Task: estimate the HSE06 result for BaAl2 (Fd-3m) (remark: doubtful: it includes the strain energy of another functional's geometry).
Answer: formation energy from the elements -0.24 eV/atom

Task: estimate the HSE06 result for Zn3MgS3Se (No. 38).
Answer: formation energy from the elements -1.09 eV/atom

Q: What does SG4 give for PbSnIn8 (No. 12)?
A: The mean density of states in a window of roughly ±0.4 eV centred on EF is 0.459 states/eV per atom and the formation energy referenced to the C2/m phases of In4Sn and In4Pb is 1.092 meV/atom.

Task: estimate the PBEsol result for VP4 (No. 15).
Answer: V/N 15.3 Å³ per atom